DFT results

Task: estimate the DFT-r2SCAN result for an ordered alloy formed by replacing 1 out of every 16 W atoms with Cu in W (tungsten) (space group No. 229) (W₁₅Cu (Pm-3m), neutral cell, [100] uniaxial tension with lateral and shear stresses relaxed).
Answer: transverse strain along [010] at 13.8% tensile strain -4.4 %, transverse strain along [010] at 15% tensile strain -4.9 %, transverse strain along [010] at 16.2% tensile strain -5.4 % and transverse strain along [010] at 17.5% tensile strain -5.9 %

Q: What does DFT-r2SCAN give for an ordered alloy with Pb on 1 of 16 Cu sites in Cu (space group Fm-3m) (neutral Cu15Pb cell of symmetry Im-3m, in tension along [110], other stresses relaxed)?
A: The transverse strain along [001] at 10% tensile strain is -11.1 %.

Task: estimate the DFT-r2SCAN result for WC (tungsten carbide) (space group No. 187) (isostructural with WC, tensile axis [0001], superposed isotropic pressure held at 4 GPa, remaining stresses relaxed, stress and strain with respect to the hydrostatically compressed crystal) (remark: past the first instability in r2SCAN).
Answer: transverse strain along [21̄1̄0] at 30% tensile strain -4.5 %, transverse strain along [21̄1̄0] at 32.5% tensile strain -4.9 % and transverse strain along [21̄1̄0] at 35% tensile strain -5.4 %

Q: What does DFT-r2SCAN give for an ordered alloy formed by replacing 1 out of every 16 Ru atoms with Rh in Ru (ruthenium) (space group No. 194) (neutral Ru₁₅Rh supercell, space group P6̄m2, uniaxial tension along [0001], all other stress components relaxed)?
A: The transverse strain along [21̄1̄0] at 10.9% tensile strain is -1.9 %, the transverse strain along [21̄1̄0] at 12.5% tensile strain is -2.2 % and the transverse strain along [21̄1̄0] at 15% tensile strain is -2.7 %.